Hg3Se2Te (Imm2, #44)
functional: PET-MAD-S 1.6 (machine-learned potential)
volume: 32 Å³/atom

Al4SbPBi2 (I-4, #82)
functional: MACE-MPA-0 (machine-learned potential)
C44: 29.78 GPa
VRH Poisson's ratio: 0.316
longitudinal sound velocity vl (polycrystalline): 4.107 km/s
S-wave velocity of the polycrystalline material: 2.130 km/s
Debye temperature ΘD from the average sound velocity: 232.0 K

Y2CS (R3m, #160)
functional: PBEsol on HSE06 bands + spin-orbit coupling
isotropic average of the electron mobility at T = 300 K: 324.6 cm2/V·s
μe,ab (300 K): 384.0 cm2/V·s
mobility of electrons parallel to the c axis at T = 300 K: 205.7 cm2/V·s
average in-plane electron mobility at 300 K (strain plane): 294.9 cm2/V·s
out-of-plane electron mobility at 300 K under in-plane strain: 384.0 cm2/V·s

LuGeNO2 (Imma, #74)
functional: DFT (PBEsol)
remark: without LO-TO splitting
maximum zone-center phonon frequency (no LO-TO splitting): 754 cm⁻¹